DFT results

| crystal | symmetry | system | functional | remark | oxygen-17 hyperfine interaction tensor eigenvalue closest to zero [MHz] | ¹⁷O HFC principal value Aii (second largest in magnitude) [MHz] | ¹⁷O principal hyperfine coupling constant (largest in magnitude) [MHz] | core spin-polarisation contribution to A_iso(¹⁷O) [MHz] |
|---|---|---|---|---|---|---|---|---|
| monoclinic ZrO2 | P21/c | Sc on Zr's site next to Sc on Zr's site, charge -1, spin 1/2, about C1 symmetry, nucleus: O with 2 Zr at 2.02 to 2.13 Å and 1 Sc at 2.06 Å, 2.79 Å from the atom with the most spin | HSE06 | this charge is never the stable one | -0.40 | -0.55 | -13.4 | 3.47 |
| ordered Hf0.5Zr0.5O2 | Pc, no. 7 | substitutional Au impurity at the Hf site, polar orthorhombic phase, Hf and Zr in alternate (001) planes, charge -2, spin 1/2, about C1 symmetry, nucleus: O with 2 Zr at 2.10 to 2.30 Å and 2 Hf at 2.15 to 2.23 Å, 4.46 Å from the atom with the most spin | HSE06 | - | -2.28 | -2.31 | -6.54 | 1.04 |
| monoclinic HfO2 | P21/c | W on Hf's site next to a vacancy of O, charge -1, spin 3/2, on the O site with 3 Hf at a mean 2.08 Å, about C1 symmetry, nucleus: O with 2 Hf at 2.03 to 2.13 Å and 1 W at 2.07 Å, 2.07 Å from the atom with the most spin | HSE06 | - | 1.06 | -2.56 | 5.77 | 2.14 |
| anatase TiO2 | I4_1/amd, no. 141 | substitutional Al impurity at the Ti site neighboring a substitutional F impurity at the O site, charge +1, spin 1/2, about C1 symmetry, nucleus: O with 3 Ti at 1.91 to 2.00 Å, 2.71 Å from the atom with the most spin | HSE06 | a lower, rearranged state exists | -2.06 | -2.21 | -22.8 | 5.74 |
| monoclinic Ga2O3 | - | substitutional Fe impurity at the Ga site neighboring a substitutional Zr impurity at the Ga site, charge +1, spin 5/2, on the Ga site with 6 O at a mean 2.00 Å and the Ga site with 6 O at a mean 2.00 Å, about C1 symmetry, nucleus: O with 2 Ga at 1.84 Å and 1 Fe at 1.96 Å, 1.96 Å from the atom with the most spin | HSE06 | - | -12.3 | -15.2 | -19.3 | 2.75 |
| alpha-Al2O3 | R-3c | interstitial Ag, charge +2, spin 1/2, about Ci symmetry, nucleus: O with 4 Al at 1.84 to 1.98 Å, 4.63 Å from the atom with the most spin, mean of 2 alike | HSE06 | - | -0.92 | -0.95 | -4.06 | 0.74 |
| bixbyite In2O3 | Ia-3 | Br on O's site, charge +2, spin 1/2, about C1 symmetry, nucleus: O with 4 In at 2.27 to 2.54 Å and 1 Br at 2.36 Å, with the most spin | HSE06 | - | 33.0 | 33.1 | -266 | 87.8 |
| rutile GeO2 | P4_2/mnm, no. 136 | substitutional Si impurity at the Ge site neighboring a Ge vacancy, charge -2, spin 1, about C1 symmetry, nucleus: O with 3 Ge at 1.86 to 1.93 Å, 2.56 Å from the atom with the most spin | HSE06 | - | -0.14 | -0.56 | -6.98 | 1.69 |
| A-type La2O3 | - | substitutional Zr impurity at the La site neighboring an O interstitial, charge +2, spin 1/2, about C1 symmetry, nucleus: O with 1 Zr at 2.10 Å, 1 O at 2.41 Å and 3 La at 2.52 to 2.57 Å, 2.41 Å from the atom with the most spin | HSE06 | - | -1.01 | -1.32 | -61.6 | 17.5 |
| rutile SnO2 | P42/mnm | Os on Sn's site, charge +3, spin 1/2, about D2h symmetry, nucleus: O with 1 Os at 1.85 Å and 2 Sn at 2.26 to 2.27 Å, 1.85 Å from the atom with the most spin, mean of 2 alike | HSE06 | - | 0.15 | -2.22 | 6.29 | -3.45 |
| cubic Y2O3 | Ia-3 | Bi on Y's site, charge -3, spin 1/2, on the Y site with 6 O at a mean 2.28 Å, about C1 symmetry, nucleus: O with 3 Y at 2.13 to 2.37 Å and 1 Bi at 2.41 Å, 2.41 Å from the atom with the most spin | HSE06 | this charge is never the stable one | -11.1 | -12.0 | -40.5 | 7.44 |
| HfSiO4 | I4_1/amd, no. 141 | substitutional P impurity at the Si site neighboring a substitutional Y impurity at the Hf site, charge -1, spin 1/2, about C1 symmetry, nucleus: O with 1 P at 1.68 Å and 2 Hf at 2.11 to 2.18 Å, 1.68 Å from the atom with the most spin | HSE06 | this charge is never the stable one | -111 | -113 | -191 | 19.6 |
| wurtzite ZnO | P63mc | Ag on Zn's site next to N on O's site, charge +3, spin 1/2, about Cs symmetry, nucleus: O with 4 Zn at 1.98 to 2.01 Å, 4.82 Å from the atom with the most spin | HSE06 | - | 4.30 | 4.31 | 11.5 | -2.05 |
| rock-salt MgO | - | substitutional Li impurity at the Mg site neighboring a substitutional N impurity at the O site, charge -1, spin 1/2, about C4v symmetry, nucleus: O with 6 Mg at 2.07 to 2.13 Å, 3.01 Å from the atom with the most spin, mean of 4 alike | HSE06 | - | 1.47 | 1.86 | 1.93 | -0.14 |
| α-quartz SiO2 | - | substitutional Al impurity at the Si site neighboring a substitutional S impurity at the O site, charge 0, spin 1/2, about C1 symmetry, nucleus: O with 1 Si at 1.59 Å and 1 Al at 1.69 Å, 3.01 Å from the atom with the most spin | HSE06 | - | 2.04 | 2.11 | -7.18 | 2.35 |
| InGaZnO4 | P2/m, no. 10 | substitutional Sn impurity at the Ga site neighboring a Zn antisite on the Ga site, Ga and Zn ordered in rows, charge +1, spin 1/2, about C1 symmetry, nucleus: O with 2 Ga at 1.90 to 2.15 Å and 2 Zn at 1.97 to 2.02 Å, 2.65 Å from the atom with the most spin | HSE06 | - | -0.79 | -0.86 | -29.2 | 7.79 |